Compound; Space group; System; Theory; Remark; Distance from W to N (the 4 nearest N) [Å]; Stretching force constant between W and N (the 4 nearest N) [eV/Å²]
wurtzite GaN; P63mc; W_Ga, defect charge of +3; r2SCAN; -; 1.88; 23.2
BN; F-43m; W on B's site, charge +1, 2 unpaired electrons; PBEsol; from a small supercell, whose images affect the defect strongly; 1.87; 30.0